Calculated properties

Q: What does GGA-PBE give for hcp Li ([0001] axis strained uniaxially by +3%) (remark: doubtful: the k-mesh, or the interpolation on it, may be too coarse)?
A: The energy relative to the unstrained structure is 2.142 meV atom⁻¹ and the uniaxial normal stress (compression negative) is 1.205 GPa.

Q: What does PET-OMat-S (machine-learned potential) give for B2NAs (space group P-4m2) ([110] axis strained uniaxially by +1.5%)?
A: The energy relative to the unstrained structure is 2.198 meV atom⁻¹ and the uniaxial normal stress (compression negative) is 4.937 GPa.

Q: What does MACE-MPA-0 (machine-learned potential) give for GaBAs2 (space group P-4m2) (+2.4% isotropic strain within the (001) plane)?
A: The energy relative to the unstrained structure is 7.447 meV atom⁻¹ and the average in-plane stress (tensile positive) is 2.632 GPa.

Task: estimate the PBE+D3 result for Zn2MgO3 (space group P3m1) (+1.5% [0001] uniaxial strain, lateral dimensions fixed).
Answer: energy relative to the unstrained structure 2.001 meV atom⁻¹ and uniaxial normal stress (compression negative) 2.922 GPa

Q: What does PBE+D4 give for LiNO3 (space group R-3c) (+2.4% (0001) biaxial strain, out-of-plane dimension fixed)?
A: The energy relative to the unstrained structure is 4.096 meV atom⁻¹ and the average in-plane stress (tensile positive) is 2.593 GPa.

Q: What does PBEsol+SOC give for AlBPSb (space group P3m1) (+2.4% uniaxial strain along [0001])?
A: The energy relative to the unstrained structure is 7.082 meV atom⁻¹ and the uniaxial normal stress (compression negative) is 4.842 GPa.

Task: estimate the GGA-PBEsol result for marcasite FeS2 ([001] axis strained uniaxially by -1.5%).
Answer: energy relative to the unstrained structure 2.726 meV atom⁻¹ and uniaxial normal stress (compression negative) -4.342 GPa

Task: estimate the PET-OMAD-S (machine-learned potential) result for antifluorite Rb2Te (space group Fm-3m) (-3% [001] uniaxial strain, lateral dimensions fixed).
Answer: energy relative to the unstrained structure 3.136 meV atom⁻¹ and uniaxial normal stress (compression negative) -0.671 GPa